DFT results

## NiAsO4 in I41md
PBEsol+DMFT results
largest persistent d-electron local moment in the paramagnet: 0.844 μB
largest unscreened (instantaneous) d-shell local moment: 1.410 μB
effective mass enhancement: 3.369